Computed values

Calculations on SiH3Cl adsorbed on H-terminated Si0.5Ge0.5(100)-(2×1) (one H per dimer atom) (1.22 nm² supercell, gas pressure 10 Pa) with transition-state theory on ωB97M-V//r²SCAN+rVV10 (remark: not checked against measurements; one random arrangement of the alloy) yield a lg θeq for molecular adsorption at 250 °C, with no reactions considered of -8.4.